First-principles data

- amorphous InGaZnO<sub>4</sub> cooled from the melt at 270 K/ps, O atom (neighbours Ga at 1.84 Å (which has 4 O), In at 2.10 Å (5 O), In at 2.13 Å (6 O)), defect-free, quenched sample 8, 1 eV broadening, energy scale calibrated to ZnO's measured peak: LAK with a full core hole on r2SCAN geometries (remark: not checked against measurements; a learned potential made the glass) oxygen K-edge photoabsorption cross section at peak 1 of 2 0.97 Mb, O K-edge XANES peak height (absolute cross section, 2nd of 2 peaks) 0.68 Mb